Calculated properties

## monoclinic Al7BN8 (Cm, No. 8), Bi(B) defect, ordered alloy
HSE06 hybrid DFT results
remark: spin-orbit coupling matters here, and is left out; the host's gap may be too narrow
trap level Et − Ev (+2/+1): 1.46 eV
trap depth Ec − Et (+2/+1): 3.59 eV
trap level Et − Ev (+1/0): 1.92 eV
donor ionization energy (+1/0): 3.12 eV
trap level Et − Ev (0/-2): 4.09 eV
trap depth Ec − Et (0/-2): 0.95 eV

## diamond cubic Si (Fd-3m, No. 227), nearest-neighbor Cr(i)–Zn(Si) pair, net magnetization 3 μB (q = +1), 4 μB (q = 0)
HISS results
remark: this method missed its lab check
trap level Et − Ev (+1/0): 0.49 eV
donor ionization energy (+1/0): 0.93 eV

## stibnite Sb2S3 (Pnma, No. 62), As(S) defect, 4c Wyckoff site, 3 Sb neighbors, mean distance 2.72 Å
r2SCAN+rVV10 with HSE06 band edges results
remark: an unsure finite-size correction; this method missed its lab check
trap level Et − Ev (+5/-1): 0.64 eV
trap depth Ec − Et (+5/-1): 1.19 eV

## argutite (GeO2), Pt(Ge) defect, net magnetization 1 μB (q = +1), 0 μB (q = 0)
r2SCAN meta-GGA results
remark: this method missed its lab check
trap level Et − Ev (+1/0): 0.04 eV
donor ionization energy (+1/0): 2.46 eV

## cubic ordered Mg0.75Cd0.25Te (P-43m, No. 215), Co(i) defect, ordered alloy
DD-RSH-CAM results
remark: a lower state may be missing; spin-orbit coupling matters here, and is left out; less sure for a partly filled d or f shell; this method missed its lab check
trap level Et − Ev (+2/+1): 2.00 eV
trap depth Ec − Et (+2/+1): 1.35 eV

## GaAlSb2 (P-4m2), Be on Al's site, an ordered alloy
r2SCAN+rVV10 with HSE06 band edges + a hydrogenic model with r2SCAN's band mass results
remark: spin-orbit coupling matters here, and is left out; this method missed its lab check
acceptor ionization energy (0/-1): 0.02 eV
trap depth Ec − Et (0/-1): 1.07 eV

## rhombohedral YOF (R-3m, No. 166), C(i) defect
HSE06 hybrid DFT results
remark: a lower state may be missing; the host's gap may be too narrow; this method missed its lab check
trap level Et − Ev (-2/-4): 5.79 eV
trap depth Ec − Et (-2/-4): 0.84 eV

## CH-for-Se substitution in a free-standing octahedral (1T) HfSe2 monolayer
r2SCAN+rVV10 + SOC results
remark: depends on the cell's size; such values missed their lab check
trap level Et − Ev (+1/0): -0.83 eV
donor ionization energy (+1/0): 1.61 eV
CTL (+1/0) w.r.t. vacuum: -6.54 eV

## an extra Sn atom in hydrogenated amorphous silicon carbide (SiC:H) with 42% H, mean over cells' lowest sites
DD-PBE0 on r2SCAN geometries results
remark: not checked against measurements; the glass is a bond-switching model
trap level Et − Ev (+2/+1): 0.72 eV
trap level Et − Ev (+1/0): 0.89 eV

## bixbyite In2O3 (Ia-3), interstitial H next to interstitial O, net spin 1 μB at charge +2 and 0 μB at charge +1, in a metastable form at charge +1
HISS results
remark: the pair isn't bound at some charges; this method missed its lab check
trap level Et − Ev (+2/+1): 1.09 eV
trap depth Ec − Et (+2/+1): 2.46 eV

## Rh atom inserted into amorphous Zr2Al2O7, mean of per-cell minimum-energy sites
r2SCAN+rVV10 on r2SCAN geometries results
remark: not checked against measurements; a learned potential made the glass
trap level Et − Ev (+3/+2): 1.34 eV
trap level Et − Ev (+2/+1): 1.74 eV
trap level Et − Ev (+1/-1): 2.90 eV

## monoclinic Ga2O3, nearest-neighbor Fe(Ga)–Be(Ga) pair, most stable geometry for each charge state
HSE06 hybrid DFT results
remark: not checked against measurements
trap level Et − Ev (+1/0): 0.83 eV
pressure derivative of the (+1/0) level position above the valence-band maximum: 15 meV/GPa
d[EC − ε(+1/0)]/dP: 32 meV/GPa

## S on Sb's site in free-standing monolayer antimonene (buckled honeycomb)
rev-vdW-DF2 results
remark: such values missed their lab check
trap level Et − Ev (+1/0): 0.32 eV
donor ionization energy (+1/0): 0.90 eV
CTL (+1/0) w.r.t. vacuum: -4.63 eV
acceptor ionization energy (0/-1): 1.07 eV
trap depth Ec − Et (0/-1): 0.15 eV
CTL (0/-1) w.r.t. vacuum: -3.88 eV

## CuAu-type In0.5Ga0.5As, Ti(Ga) defect, net magnetization 0 μB (q = +1), 1 μB (q = 0)
DD-r2SCAN results
trap level Et − Ev (+1/0): 0.33 eV
donor ionization energy (+1/0): 0.32 eV

## cubic C (Fd-3m, No. 227), Y(C) defect, net magnetization 1 μB (q = +2), 0 μB (q = +1)
DD-r2SCAN results
remark: may be a broken-symmetry spin state; the spin is unsure
trap level Et − Ev (+2/+1): 0.39 eV
trap depth Ec − Et (+2/+1): 5.19 eV

## 4H-SiC, vanadium incorporated on the silicon sublattice adjacent to silicon on the carbon site, most stable geometry for each charge state
r2SCAN meta-GGA results
remark: not checked against measurements
trap level Et − Ev (+1/0): 1.21 eV
pressure derivative of the (+1/0) level position above the valence-band maximum: 10 meV/GPa
d[EC − ε(+1/0)]/dP: -7 meV/GPa

## cubic ordered AlSb0.125As0.875 (F-43m, No. 216), Re(Al) defect, ordered alloy, 16e site, 3 As + 1 Sb neighbours at a mean 2.49 Å
HSE06 hybrid DFT results
remark: spin-orbit coupling matters here, and is left out; less sure for a partly filled d or f shell; a charge may not be stable
trap level Et − Ev (+2/+1): 0.12 eV
trap depth Ec − Et (+2/+1): 1.55 eV

## zircon (ZrSiO4), C(O) defect
r2SCAN with HSE06 band edges results
remark: an unsure finite-size correction; the host's gap may be too narrow
trap level Et − Ev (+6/+4): 1.17 eV
trap depth Ec − Et (+6/+4): 5.28 eV

## Cl adatom defect in free-standing monolayer SnO
rev-vdW-DF2 results
remark: the electrons may not be bound; an unsure charge correction; such values missed their lab check
trap level Et − Ev (-1/-2): 3.90 eV
trap depth Ec − Et (-1/-2): -0.85 eV
CTL (-1/-2) w.r.t. vacuum: -1.68 eV

## cubic SrTiO3 (Pm-3m, No. 221), Nb(Sr) defect
DD-RSH-CAM results
remark: less sure for a partly filled d or f shell
trap level Et − Ev (+3/+2): 3.05 eV
trap depth Ec − Et (+3/+2): 1.22 eV
trap level Et − Ev (+2/+1): 3.71 eV
trap depth Ec − Et (+2/+1): 0.56 eV

## interstitial Ni atom in sp²-bonded a-BN, mean of per-cell minimum-energy sites
r2SCAN meta-GGA results
remark: not checked against measurements; the glass is a bond-switching model
trap level Et − Ev (+1/0): 1.07 eV

## orthorhombic Si2CN4 (Aea2, No. 41), Ru(Si) defect
G₀W₀@r2SCAN + r2SCAN relaxation energies results
remark: less sure for a partly filled d or f shell; an unsure finite-size correction; the carriers may be the host's own; a charge may not be stable; the host's gap may be too narrow; not converged with the cell's size; not checked against measurements
trap level Et − Ev (-2/-3): 5.85 eV

## ordered Hf0.5Zr0.5O2 (Pc, No. 7), Fe(Hf) defect, net magnetization 6 μB (q = 0), 5 μB (q = -1)
r2SCAN meta-GGA results
remark: the same atoms are lower as another defect; the spin is unsure; this method missed its lab check
acceptor ionization energy (0/-1): 0.22 eV
trap depth Ec − Et (0/-1): 4.25 eV

## rutile SnO2 (P4_2/mnm, No. 136), Sc(Sn) defect, most stable geometry for each charge state
HSE06 hybrid DFT results
remark: not checked against measurements
acceptor ionization energy (0/-1): 0.58 eV
pressure derivative of the (0/-1) level position above the valence-band maximum: -5 meV/GPa
d[EC − ε(0/-1)]/dP: 60 meV/GPa